Calculated properties

crystal & space group & system & theory & polycrystalline longitudinal sound velocity [km/s] & polycrystalline shear wave velocity [km/s] & Debye temperature (elastic) [K] & experiment \\
\hline
PtCu2Al2 & Cm & - & PBEsol & 5.127 & 2.586 & 365.2 & - \\
HfAu3S4 & P-43m & - & PET-OMat-S (machine-learned potential) & 2.762 & 1.533 & 169.3 & - \\
V2MoCr & F-43m & - & PET-OMat-S (machine-learned potential) & 6.007 & 2.510 & 355.3 & - \\
CrCo2 & Immm & - & PBEsol & 7.132 & 3.973 & 604.9 & - \\
K2HgSe & Fm-3m & - & PET-MAD-S 1.6 (machine-learned potential) & 2.497 & 1.321 & 139.8 & - \\
LiGaSeS & I212121 & - & HISS+SOC & 4.616 & 2.541 & 304.2 & - \\
ScPdSn & F-43m & - & MACE-MPA-0 (machine-learned potential) & 4.130 & 2.034 & 241.4 & - \\
Eu2Cu2In & Immm & - & PBEsol & 3.303 & 1.752 & 207.5 & - \\
Hf3SnO8 & P-43m & - & PET-OMAD-S (machine-learned potential) & 5.071 & 1.597 & 244.1 & - \\
zinc blende GaSb & - & P = 4 GPa & PET-OMAD-S (machine-learned potential) & 4.120 & 2.082 & 232.8 & GaSb (F-43m) at ambient pressure: longitudinal speed of sound = 4.3 km/s, transverse speed of sound = 2.52 km/s; GaSb (zincblende, F-43m) at ambient pressure: Debye temperature = 266.1 K (from elastic constants, referred to 0 K) \\
MgNiCuSn & F-43m & - & PET-OMat-S (machine-learned potential) & 4.443 & 2.148 & 289.4 & - \\
Ba2AuAs & Fm-3m & - & PET-OMAD-S (machine-learned potential) & 2.988 & 1.676 & 177.8 & - \\